First-principles data

crystal, space group, case, method, remark, result
(101) surface of α-cristobalite SiO2 with 4.9 Q³ silanols per nm², -, "reaction O-SiHCl2* + H → O-SiHCl* + HCl (ligand's removal by a hydrogen atom; following O-H* + SiHCl3 → O-SiHCl2* + HCl; the grafted Si is bonded to one O of the surface), periodic cell with a 1.63 nm² cross section", HSE06-D3(BJ)//r²SCAN+rVV10, not checked against measurements, "energy of the separated products relative to the separated reactants 0.36 eV; energy of the adsorbed products relative to the separated reactants, prior to desorption -0.01 eV; desorption energy E_des of the gaseous product 0.37 eV"
trimolybdenum silicide (Mo3Si), Pm-3n, "freestanding 0.43-nm-thick (100)-oriented thin film, 3-atomic-layer film at 300 K, mixed Mo–Si termination at each surface, current flow along the less conducting <100> direction in the film plane", PBEsol on rescaled r²SCAN geometries, not checked against measurements, "ballistic conductance normalised to width 5.67 G₀/nm; ballistic conductance per unit area 1.03 ×10¹⁵ S/m²; conductance per unit cross section relative to bulk in the ballistic limit 1.27; bulk-normalized conductivity (CRTA, same τ as bulk) 0.891; majority-spin fraction of the ballistic conductance 48 %"
beta-silicon nitride, -, "tantalum interstitial, charge +3, spin 1, about S6 symmetry, nucleus: N with 3 Si at 1.72 to 1.75 Å, 3.25 Å from the atom with the most spin, mean of 6 alike", DD-PBE0 on HSE06 geometries, -, ¹⁴N isotropic hyperfine coupling constant 0.88 MHz; b(¹⁴N) in A∥ = a + 2b 0.44 MHz; ¹⁴N quadrupole coupling constant e²qQ/h -2.07 MHz; spin density integrated over the atom's Voronoi cell 0.017 electrons
"m-Hf0.5Zr0.5O2 (001) slab in vacuum (P21/c, 6 cation layers)", -, "Hf/Zr in alternate layers, double-sided adsorption, 2 NH3 per side, cell area 27 Å²", HSE06 on r²SCAN+rVV10 geometries, not checked against measurements; sensitive to the arrangement of H; the k-mesh can miss a band edge, ionization energy of the surface with the higher vacuum level 5.03 eV; ionization energy of the surface with the lower vacuum level 4.85 eV
am-InGaZnO4, -, "O atom (neighbours Zn at 1.91 Å (which has 4 O), Zn at 2.01 Å (5 O), In at 2.18 Å (5 O), In at 2.32 Å (6 O); 1.87 Å from the defect) at an O vacancy holding one H (charge +1; as H on metal; the missing O was bonded to 1 In, 1 Ga and 1 Zn; nearest metals In at 1.9 Å, Ga at 2.3 Å, Zn at 2.4 Å, In at 2.8 Å and In at 3.4 Å)", LAK ΔSCF on r²SCAN geometries, "not checked against measurements; a learned potential made the glass; without the cell's charged background, about 0.2 eV higher per unit of positive charge", ΔBE(O 1s) relative to the O mean in the defect-free film 0.22 eV
"thermal ALD of CuAl2 on Al-terminated θ-CuAl2(001) from Cu(acac)2, then AlCl3, then H2", -, "doses: 10 Pa for 2 s then 100 Pa for 10 s then 100 Pa for 10 s, with 5 s purges, acac: acetylacetonate", a mean-field microkinetic model on optB88-vdW//rev-vdW-DF2 (worse than guessing on published processes), "this model missed its lab check; the precursor already loosens a ligand as it lands; the model has no sink for the precursor's carbon, so any that stays limits growth; saturation is unsure, as dense layers rebuild the surface; no growth of CuAl2, with solid Al2O3 favoured; that may be false, as this functional puts deposition too far uphill; not yet steady", net Al GPC at 100 °C -0.011 atoms/nm²; net Cu GPC at 100 °C 0.00 atoms/nm²; net Al GPC at 300 °C -0.10 atoms/nm²; net Cu GPC at 300 °C 0.00 atoms/nm²
Co-for-Si substitution at the Si-terminated CoSi2(111)/N-terminated TaN(0001) (WC-type) CSL interface, -, "substituting for Si 2.5 Å from the interface plane, one antisite atom per 0.86 nm², matched at 7:12 surface cells, rotated by 10.9°, TaN strained by -2.2% and -2.2%", r²SCAN, "not checked against measurements; an idealized interface, with no sites tried inside the TaN; a lower structure may exist; the clean interface may be only metastable", energy of the segregated solute minus that of the solute on a substitutional site in bulk CoSi2 -0.45 eV
a-InGaO (In:Ga = 1:1), -, "Ga atom (neighbours O at 1.90, 1.96, 1.99 and 2.17 Å; H at 1.67 Å; nearest metal Ga at 3.05 Å; 1.67 Å from the defect) at an O vacancy holding one H (charge +1; as H on metal; the missing O was bonded to 1 In and 2 Ga; nearest metals Ga at 1.8 Å, Ga at 2.2 Å, In at 2.5 Å, Ga at 2.8 Å and In at 3.6 Å)", LAK ΔSCF on r²SCAN geometries, "not checked against measurements; a learned potential made the glass; without the cell's charged background, about 0.2 eV higher per unit of positive charge", ΔBE(Ga 2p) relative to the Ga mean in the defect-free film 0.04 eV
a-GaZnO (Ga:Zn = 1:2), -, "O atom (bonded to 1 Ga and 3 Zn at 1.86 to 2.16 Å), sample 2, generated by quenching, no defect introduced", r²SCAN, such values missed their lab check; a learned potential made the glass, nuclear quadrupole coupling constant C_Q of ¹⁷O 1.99 MHz; asymmetry parameter η of the electric field gradient tensor 0.52
the gas-phase ligand exchange TaCl5 + Al(CH3)3 → Ta(CH3)Cl4 + Al(CH3)2Cl, -, -, PW6B95-D3(BJ)//ωB97X-D3(BJ), not checked against measurements, ΔH_rxn at 298 K -41.2 kJ mol⁻¹
gas-phase reaction ReCp(CO)2(OH2) → ReCp(CO)(OH2) + CO, -, -, a collision-limit estimate on ωB97M(2)//PBE0-D3(BJ), not checked against measurements, log10 of an upper bound on the high-pressure rate constant in s⁻¹ at 200 °C -9.8; log10 of an upper bound on the high-pressure rate constant in s⁻¹ at 300 °C -4.9; log10 of an upper bound on the high-pressure rate constant in s⁻¹ at 400 °C -1.4
IrAl, Pm-3m, "free-standing 0.42 nm thick (110) film, 2 atomic layers", PBEsol on rescaled r²SCAN geometries, this method missed its lab check on elements' work functions, electron work function 5.11 eV